First-principles data

Q: What does MACE-MPA-0 (machine-learned potential) give for Ba1 Ca8 P6 (space group R-3)?
A: The energy of formation is -1.1 eV per atom.

Q: What does r2SCAN+D4 give for B4 Cl1 F3 Se4 (space group Amm2)?
A: The energy of formation is -1.1 eV per atom.

Q: What does vdW-DF2 give for Ni1 Pd2 Pt1 V8 (space group C2/m)?
A: The energy of formation is -0.2 eV per atom.

Q: What does DFT-r2SCAN give for Cs1 F3 K2 (space group P-3m1)?
A: The energy of formation is -2.9 eV per atom.

Task: estimate the r2SCAN+rVV10 result for F2 S2 Sb1 Sc1 (space group Pmn2₁).
Answer: energy of formation -2.2 eV per atom

Q: What does DFT-r2SCAN give for Ba3 Co1 N2 O1 (space group P4/mmm)?
A: The energy of formation is -1.2 eV per atom.

Task: estimate the DFT (LDA) result for A15 V₃Ga (space group Pm-3n).
Answer: energy of formation -0.2 eV per atom

Q: What does DFT-PBEsol give for Co1 Ru1 W1 (space group Imm2)?
A: The energy of formation is 0.1 eV per atom.